DFT results

Task: estimate the r2SCAN ΔSCF on r2SCAN+rVV10 geometries result for a C atom (in C7H6O; bonded to 3 C) of reacted benzaldehyde (inserted into a surface Si-O bond) on amorphous SiO₂ after drying, with 1.4 free OH/nm² and exposed, strained Si centers (θ = 0.69 nm⁻²) (remark: its lab check passed, but had no case like this; one small patch, and a learned potential made the glass; the surface is metastable, as it has a lower form; other products may be lower).
Answer: binding energy E_b of the carbon 1s level with respect to the vacuum level of the surface without adsorbates (calibrated to one measured line) 289.93 eV